Compound	Symmetry	System	Theory	Remark	Energy of substitution [eV]
RuIrSi2	P4/mmm	In substituting for Ir, 1 in 8	DFT (r2SCAN)	doubtful: the cell's symmetry or starting geometry may have kept it from a lower structure	3.96